Calculated properties

* rock-salt magnesium oxide, B–H complex (B_{Mg}–H_{i}), charge +2, Cs symmetry, local vibrational mode: the 7th highest of 7, a bend or wag of H across its bond to O: r2SCAN fraction of the mode's kinetic energy localized on the defect's H atom 0.71, squared amplitude of the normalised mass-weighted eigenvector on one O atom at a distance of 0.97 Å from the defect H 0.02, angle of the mode eigenvector to a ⟨110⟩ axis at the defect's hydrogen atom 0 deg
* a shorted capacitor of tetragonal (P4mm) PbTiO3 (001) between Pt(001) electrodes, 16 cation planes thick, ending in TiO2 below and PbO above, fcc Pt strained to fit the film, abrupt single-domain model, polarized away from the top interface: TASK on r2SCAN+rVV10 geometries (remark: not checked against measurements; a band edge is near the Fermi level in r2SCAN+rVV10, so carriers may spill into the film) electric field across the film thickness (negative when opposing the polarisation) -4.0 MV/cm